Computed values

## NbWC2 (Imm2)
HSE12 results
remark: doubtful: it includes the strain energy of another functional's geometry
ΔE_mix vs. P6̄m2 WC and P6̄m2 NbC: 26.58 meV/atom

## NbW₃C₄ (Fmm2)
HSE06 results
remark: doubtful: it includes the strain energy of another functional's geometry
ΔE_mix vs. P6̄m2 WC and P6̄m2 NbC: 13.03 meV/atom